Calculated properties

| Formula | Symmetry | System | Functional | Remark | Result |
|---|---|---|---|---|---|
| InGaAl2Sb4 | Cm | - | WC | - | cell volume per atom 30.7 Å³ per atom |
| Au3TaTe4 | P-43m | - | PET-OMAD-S (machine-learned potential) | - | formation energy -0.13 eV per atom |
| InGaSTe | P-3m1 | -1.5% biaxial strain in the (0001) plane | rVV10 | without LO-TO splitting | top zone-centre optical mode 259 cm-1 |
| Cs2MgI2Cl2 | I4/mmm | -0.75% uniaxial strain along [100] | r²SCAN+D3(BJ)-ATM | without LO-TO splitting | top zone-centre optical mode 217 cm-1 |